First-principles data

We ran rev-vdW-DF2 on a sheet of TaSnS4 [P21/m] (1 layer) and found that its E_vac − E_F is 5.81 eV.